With HSE06+D3, we obtain for TiCl₂ [Fmm2] (+1% biaxial strain in the (010) plane, other dimensions held) an avg. NN distance rNN of 2.442 angstrom, a shortest Ti nearest-neighbour distance of 2.442 angstrom and a maximum first-shell bond length around titanium of 2.444 angstrom. With r²SCAN, we obtain for ScTiPd [P-62m] (on the lattice of ScTiNi) an avg. NN distance rNN of 2.539 angstrom and an average distance from the Pd site to its first coordination shell of 2.580 angstrom. With r²SCAN, we obtain for Pt₂Si [P6̄2m] (+2.25% shear strain between [1-100] and [0001]) an avg. NN distance rNN of 2.413 angstrom, a shortest Pt nearest-neighbour distance of 2.366 angstrom and a maximum first-shell bond length around platinum of 2.892 angstrom. Calculations on In₈NAs₇ [R3] (+1.5% shear strain between [1-100] and [0001]) with r²SCAN yield an avg. NN distance rNN of 2.494 angstrom, a shortest As nearest-neighbour distance of 2.597 angstrom and a maximum first-shell bond length around arsenic of 2.797 angstrom. Calculations on Cs₂MnBr₄ [I4/mmm] (on the lattice of Cs2MnCl4) with HSE06 yield an avg. NN distance rNN of 2.840 angstrom and an average distance from the Br site to its first coordination shell of 2.618 angstrom. Calculations on Ni₈Mg [I4/mmm] (on the lattice of Ni8Al) with r²SCAN yield an avg. NN distance rNN of 2.413 angstrom and an average Mg-site bond length (12 nearest neighbors) of 2.511 angstrom. With r²SCAN, we obtain for ScGaBr₆ [Fm3̄m] (on the lattice of YGaBr6) an avg. NN distance rNN of 2.612 angstrom and an average Sc-site bond length (6 nearest neighbors) of 2.712 angstrom. Calculations on Hf₂Rh₂Zn [Immm] (on the lattice of Hf2Co2Zn) with r²SCAN yield an avg. NN distance rNN of 2.486 angstrom and an average Rh-site bond length (10 nearest neighbors) of 2.624 angstrom. Calculations on Ir₃TiAl₄ [P2/m] (on the lattice of Ir3CuAl4) with r²SCAN yield an avg. NN distance rNN of 2.579 angstrom and an average Ti-site bond length (12 nearest neighbors) of 2.699 angstrom. Calculations on Ti₃S [P6₃22] (on the lattice of Zr3S) with PBEsol yield an avg. NN distance rNN of 2.413 angstrom and an average Ti-site bond length (2 nearest neighbors) of 2.413 angstrom. With r²SCAN, we obtain for AgCdSeF [P4/nmm] (on the lattice of AgPbSeF) an avg. NN distance rNN of 2.641 angstrom and an average Cd-site bond length (4 nearest neighbors) of 2.428 angstrom. Calculations on TaRu [P4/mmm] (+1.5% uniaxial strain along [001], other dimensions held) with r²SCAN yield an avg. NN distance rNN of 2.760 angstrom, a shortest Ta nearest-neighbour distance of 2.760 angstrom and a maximum first-shell bond length around tantalum of 3.448 angstrom. With r2SCAN+rVV10, we obtain for BiAs₂GaSe₂Te₄ [Pm] (on the lattice of BiAs2SbSe2Te4) an avg. NN distance rNN of 2.744 angstrom and an average Ga-site bond length (6 nearest neighbors) of 2.954 angstrom. With r²SCAN, we obtain for SrSi4O9 [P-6c2] (on the lattice of BaSi4O9) an avg. NN distance rNN of 1.711 angstrom and an average Sr-site bond length (6 nearest neighbors) of 2.735 angstrom. With rev-vdW-DF2, we obtain for Ga₂S₂ClI [Pmm2] (on the lattice of Cr2S2ClI) an avg. NN distance rNN of 2.446 angstrom and an average Ga-site bond length (6 nearest neighbors) of 2.476 angstrom. With HSE06, we obtain for NaYSSe [R3m] (+3% shear strain between [0001] and [1-100]) an avg. NN distance rNN of 2.802 angstrom, a shortest S nearest-neighbour distance of 2.742 angstrom and a maximum first-shell bond length around sulfur of 3.002 angstrom. With HSE06, we obtain for Ca₂ScO₃F [P4/nmm] (on the lattice of Sr2ScO3F) an avg. NN distance rNN of 2.176 angstrom and an average distance from the Ca site to its first coordination shell of 2.425 angstrom. Calculations on HfTi3Ge4 [Pmmm] (on the lattice of HfTi3Si4) with r²SCAN yield an avg. NN distance rNN of 2.641 angstrom and an average Ge-site bond length (12 nearest neighbors) of 2.790 angstrom. Calculations on Au₂Pd₂SnBi [Cmcm] (on the lattice of Au2Cu2SnBi) with r²SCAN yield an avg. NN distance rNN of 2.714 angstrom and an average Pd-site bond length (12 nearest neighbors) of 2.876 angstrom. Calculations on TiNbMo₃Al₃ [Pmm2] (+1.5% shear strain between [100] and [001]) with r²SCAN yield an avg. NN distance rNN of 2.691 angstrom, a shortest Mo nearest-neighbour distance of 2.654 angstrom and a maximum first-shell bond length around molybdenum of 3.382 angstrom. With r²SCAN, we obtain for Au₂In₂Bi [P3̄m1] (on the lattice of Au2In2Sb) an avg. NN distance rNN of 2.796 angstrom and an average Bi-site bond length (6 nearest neighbors) of 3.030 angstrom. Calculations on La₅As₄Sb [I4/mmm] (+1.5% biaxial strain in the (001) plane, other dimensions held) with r²SCAN yield an avg. NN distance rNN of 3.093 angstrom, a shortest La nearest-neighbour distance of 3.052 angstrom and a maximum first-shell bond length around lanthanum of 3.252 angstrom. With r2SCAN+D3(BJ), we obtain for Hf₂SnS₅Te [P3m1] (+4.5% biaxial strain in the (0001) plane, other dimensions held) an avg. NN distance rNN of 2.626 angstrom, a shortest S nearest-neighbour distance of 2.548 angstrom and a maximum first-shell bond length around sulfur of 2.628 angstrom. Calculations on HfCr₄Al₃ [P4/mmm] (on the lattice of TaCr4Al3) with PBEsol yield an avg. NN distance rNN of 2.605 angstrom and an average Hf-site bond length (14 nearest neighbors) of 2.852 angstrom. Calculations on H₃CdSBr₃ [P1] (on the lattice of H3CdSI3) with rev-vdW-DF2 yield an avg. NN distance rNN of 1.880 angstrom and an average Br-site bond length (2 nearest neighbors) of 2.467 angstrom. Calculations on Cd₂MnPN₄ [Amm2] (on the lattice of Zn2MnPN4) with PBEsol yield an avg. NN distance rNN of 1.765 angstrom and an average Cd-site bond length (4 nearest neighbors) of 2.084 angstrom. With r²SCAN, we obtain for Fe2Co2Pd4As3P [Fmm2] (+3.6% shear strain between [010] and [001]) an avg. NN distance rNN of 2.278 angstrom, a shortest P nearest-neighbour distance of 2.175 angstrom and a maximum first-shell bond length around phosphorus of 2.315 angstrom. With r²SCAN, we obtain for Li₁₄P₂N₆O₃ [P3̄] (+2.4% biaxial strain in the (0001) plane, other dimensions held) an avg. NN distance rNN of 1.877 angstrom, a shortest O nearest-neighbour distance of 1.755 angstrom and a maximum first-shell bond length around oxygen of 2.031 angstrom. With r²SCAN, we obtain for Hf₄N₂AsS [P6̄m2] (on the lattice of Hf4C2AsS) an avg. NN distance rNN of 2.395 angstrom and an average N-site bond length (6 nearest neighbors) of 2.292 angstrom. With r²SCAN, we obtain for CoSn [Pm3̄m] (on the lattice of CoAl) an avg. NN distance rNN of 2.445 angstrom and an average Sn-site bond length (8 nearest neighbors) of 2.445 angstrom. Calculations on La₂SbO₂ [I4/mmm] (on the lattice of Y2SbO2) with r²SCAN yield an avg. NN distance rNN of 2.519 angstrom and an average La-site bond length (4 nearest neighbors) of 2.296 angstrom. With HSE06, we obtain for LiCo₂IO₆ [R3] (+1.5% biaxial strain in the (10-10) plane, other dimensions held) an avg. NN distance rNN of 1.946 angstrom, a shortest Li nearest-neighbour distance of 2.177 angstrom and a maximum first-shell bond length around lithium of 2.212 angstrom.